Calculated properties

[PET-OMAD, Reuss's bound at 300 K (on a structure that the potential relaxed and DFT didn't)] Rh2Te3 (space group R-3): Reuss bulk modulus at 300 K by a learned potential = 54 GPa
[a learned potential, Reuss's bound at 300 K, on a structure that the potential relaxed and DFT didn't] AlWHf (space group Imma): Reuss bulk modulus at 300 K by a learned potential = 166.1 GPa
[a learned potential, Reuss's bound at 300 K, on a structure that the potential relaxed and DFT didn't] Mg2Ir5BeB2 (space group P4/mbm): Reuss bulk modulus at 300 K by a learned potential = 230.2 GPa
[a learned potential, Reuss's bound at 300 K, on a structure that the potential relaxed and DFT didn't] Al3Nb2Zr3B (space group P6_3/mcm): Reuss bulk modulus at 300 K by a learned potential = 132.2 GPa
[PET-OMAD, Reuss's bound at 300 K (on a structure that the potential relaxed and DFT didn't)] yttrium titanium tantalate (YTiTaO6) (space group P312): Reuss bulk modulus at 300 K by a learned potential = 147 GPa
[a learned potential, Reuss's bound at 300 K, on a structure that the potential relaxed and DFT didn't] Mo3Cs2As3 (space group P-6m2): Reuss bulk modulus at 300 K by a learned potential = 35 GPa
[PET-OMat, Reuss's bound at 300 K (on a structure that the potential relaxed and DFT didn't)] elpasolite VKCs2F6: Reuss bulk modulus at 300 K by a learned potential = 29 GPa
[PET-MAD, Reuss's bound at 300 K (on a structure that the potential relaxed and DFT didn't)] AlLaCaO4 (space group I4mm): Reuss bulk modulus at 300 K by a learned potential = 144 GPa
[a learned potential, Reuss's bound at 300 K, on a structure that the potential relaxed and DFT didn't] SnSr2Na2O5 (space group C2): Reuss bulk modulus at 300 K by a learned potential = 73.5 GPa
[PET-OMAD, Reuss's bound at 300 K (on a structure that the potential relaxed and DFT didn't)] ZrSc (space group Pmma): Reuss bulk modulus at 300 K by a learned potential = 67 GPa
[a learned potential, Reuss's bound at 300 K, on a structure that the potential relaxed and DFT didn't] LaPdSn (space group Imm2): Reuss bulk modulus at 300 K by a learned potential = 83.8 GPa
[a learned potential, Reuss's bound at 300 K, on a structure that the potential relaxed and DFT didn't] InHgNi2 (space group Fm-3m): Reuss bulk modulus at 300 K by a learned potential = 129.2 GPa
[a learned potential, Reuss's bound at 300 K, on a structure that the potential relaxed and DFT didn't] NaHoIn6 (space group P4/mmm): Reuss bulk modulus at 300 K by a learned potential = 41.7 GPa
[PET-OMat, Reuss's bound at 300 K, on a structure that the potential relaxed and DFT didn't] LuMgNi2B8 (space group Amm2): Reuss bulk modulus at 300 K by a learned potential = 182.7 GPa
[a learned potential, Reuss's bound at 300 K, on a structure that the potential relaxed and DFT didn't] Nb2MgCN2 (space group P-3m1): Reuss bulk modulus at 300 K by a learned potential = 238.1 GPa
[a learned potential, Reuss's bound at 300 K, on a structure that the potential relaxed and DFT didn't] TlHg3TbBa3 (space group P4mm): Reuss bulk modulus at 300 K by a learned potential = 35.3 GPa